* Sc3AsS2 (P-3m1), (10-10) surface, 6.4 Å film: v2-sregTM average DOS within approximately ±0.2 eV of the Fermi level 0.526 states/eV per atom
* PdCuGa (I4mm), (100) surface, 4.6 Å film: BEEF-vdW average DOS within approximately ±0.2 eV of the Fermi level 0.443 states/eV per atom
* Rb2RuCl4Br2 (I4/mmm): MACE-MPA-0 (machine-learned potential) formation enthalpy -1.29 eV/atom
* Ag2Cu3, slab cut parallel to the (101) plane, approx. thickness 8 Å, Ir instead of the outermost Ag: vdW-DF-cx average DOS within approximately ±0.2 eV of the Fermi level 0.579 states/eV per atom
* Cu2GeSTe2 (Imm2), (100) surface, 4.2 Å film: HSE06 calculated band-gap energy 1.64 eV
* Ag2SiSTe2 (Cmc21): PET-MAD-S 1.6 (machine-learned potential) average volume per atom 26.7 Å3/atom
* CaRh2Ge2 (P4/nmm), (100) surface, 8.4 Å film: PET-OMat-S (machine-learned potential) surface formation energy 1.06 J m-2
* HfW2RuO8 (Cmm2), N on the O site (site 1 of 4), substitution level 1/16: HSE06 substitutional energy 2.76 eV
* Sc3Au3ZnSn2 (Amm2): r2SCAN formation enthalpy -0.71 eV/atom
* Au2Cu4Sn3Bi3 (P3m1), neutral Cu-site vacancy (site 1 of 4), supercell of 36 atoms: HSE06 average DOS within approximately ±0.4 eV of the Fermi level 0.376 states/eV per atom
* (110)-oriented ZrTi4Co surface (P4/mmm), d_slab = 4.2 Å: EAM (force field) surface formation energy 1.53 J m-2
* SrMnP (P4/nmm): r2SCAN average DOS within approximately ±0.4 eV of the Fermi level 0.524 states/eV per atom, spin polarization around the Fermi energy -31.88 %, maximum local spin moment 2.144 μB
* In5PAs2Sb2 (Imm2): HSE06 calculated largest E_g near the Fermi energy 0.341 eV, calculated gap between the highest occupied and lowest unoccupied levels 0.341 eV
* CaAg2Ga2 (P4/nmm): r2SCAN (remark: doubtful: it includes the strain energy of another functional's geometry) formation enthalpy -0.29 eV/atom
* LaNiO2 (P4/mmm), Al substituting for Ni, 1 in 8: r2SCAN lattice constant a 3.939 Å, lattice parameter c 3.389 Å, average bond length at the dopant site (4 nearest neighbors) 1.881 Å, change in average atomic volume 0.108 %
* (100)-oriented Ba2CrO3F surface (P4/nmm), d_slab = 5.9 Å: r²SCAN+rVV10 magnetic moment 0.43 μ_B/atom
* CdSn5Se6 (C2/m), neutral Se-on-Sn antisite defect (site 3 of 3), 36-atom supercell, elemental reference states: HSE06 defect formation energy 1.12 eV
* (100)-oriented CaPdAlSi2 surface (I-4m2), d_slab = 6.1 Å: LDA (remark: doubtful) average DOS within approximately ±0.2 eV of the Fermi level 0.483 states/eV per atom
* Y10In3Te3 (P-62m), neutral In-on-Y antisite (next to 2 In, 3 Te and 10 Y), 32-atom cell, from the pure elements: HSE06 (remark: doubtful: it includes the strain energy of another functional's geometry) defect formation energy 1.29 eV
* SrCuBiSe3 (P-1), neutral Bi-on-Sr antisite defect, supercell of 36 atoms: HSE06 calculated largest E_g near the Fermi energy 0.597 eV, calculated gap between the highest occupied and lowest unoccupied levels 0.000 eV
* ferroelectric LiNbO3, Ca on the Nb site, substitution level 1/8: r2SCAN lattice constant a 5.167 Å, lattice parameter c 14.14 Å, average bond length at the dopant site (6 nearest neighbors) 2.269 Å, change in average atomic volume 3.262 %
* Cu2GaAlSe4 (I-42m), Sn on the Al site, substitution level 1/5: r²SCAN+D3(BJ)-ATM substitutional energy 2.22 eV
* BaCeN2 (P63/mmc), (11-20) surface, 5.5 Å film: HSE06 ionization potential (IP) 2.07 eV
* BaAu3Ga2 (P6/mmm), Hg on the Au site, substitution level 1/18: r2SCAN substitutional energy 0.58 eV
* (001)-oriented LaZrCu surface (Cmcm), d_slab = 7.4 Å: r2SCAN surface formation energy 1.25 J m-2
* Y8Co3IrPd2 (Pm): PBEsol calculated band-gap energy 0.00 eV
* Au4In2SnSb (I4/mmm), (100) surface, 14.0 Å film: HISS (remark: doubtful: it includes the strain energy of another functional's geometry) surface formation energy 0.46 J m-2
* Ti3RhIr8 (P2/m): PBEsol VRH shear modulus G 179.2 GPa, VRH Young's modulus 452.9 GPa, highest Gamma-point phonon wavenumber of the calculated cell 264.1 cm^-1, VRH Poisson's ratio 0.264, polycrystalline longitudinal sound velocity 5.633 km s⁻¹, aggregate shear-wave velocity V_S 3.192 km s⁻¹
* SrCaZn2Si2 (P-3m1), neutral Zn-on-Si antisite defect, supercell of 24 atoms: HSE06 average DOS within approximately ±0.4 eV of the Fermi level 0.234 states/eV per atom
* Sc2Co3In (P63/mmc): HSE06 (remark: doubtful: it relaxed to a cell whose proportions differ from the given one's by over 8%) magnetic moment 0.66 μ_B/atom
* (100)-oriented CdSn4Te5 surface (I4/mmm), d_slab = 8.8 Å: r2SCAN surface formation energy 0.18 J m-2
* Cr2Pd9Sb (P4/mmm), neutral Pd vacancy (site 2 of 4), 24-atom cell, from the pure elements: MS-PBEl (remark: doubtful: it includes the strain energy of another functional's geometry) defect formation energy 1.62 eV